Calculated properties

Task: estimate the LC-ωPBE-D3(BJ)/SMD//B3LYP-D4 result for the hydrolysis of the Si-Si bond in Si(SiH<sub>3</sub>)<sub>2</sub>(OH)-SiH<sub>3</sub> (a cluster model of silicon) in aqueous solution (6 additional explicit water molecules, pure water, associative mechanism) (remark: this method missed its lab check; in ωB97M-V/SMD it lies below a neighboring minimum, so is no barrier from that side).
Answer: Gibbs energy ΔG of transition state 3 (hydrogen transfer step) with respect to infinitely separated reactants at 25 °C 95.3 kJ mol⁻¹